Task: estimate the EAM (force field) result for MoWCo4 [F-43m] (remark: without LO-TO splitting).
Answer: highest optical phonon frequency at Γ 431 cm^-1

Task: estimate the DFT-r2SCAN result for ordered CaS₀.₅Se₀.₅ [P6̄m2] (remark: without LO-TO splitting).
Answer: highest optical phonon frequency at Γ 231 cm^-1